| Compound | Symmetry | Theory | Remark | Energy of mixing from Sc2Si2O7 and Lu2Si2O7 in the C2/m structure [meV/atom] |
|---|---|---|---|---|
| LuScSi₂O₇ | No. 5 | r²SCAN | doubtful: it includes the strain energy of another functional's geometry | 0.179 |